First-principles data

Q: What does PET-MAD-S 1.6 (machine-learned potential) give for rhombohedral In5As2Sb3 (R3m)?
A: The enthalpy of formation is -0.3 eV atom⁻¹.